Calculated properties

Ti4CO5 (C2/m), (100) surface, 18.3 Å film by LDA => electronic DOS in a window of about ±0.2 eV centered on the Fermi energy 0.337 states/eV per atom
Sr3Al2Hf3O12 (R3, no. 146), neutral O vacancy (site 1 of 4), 40-atom cell by HSE06 (remark: doubtful) => computed largest spacing between adjacent energy levels near the Fermi level 2.727 eV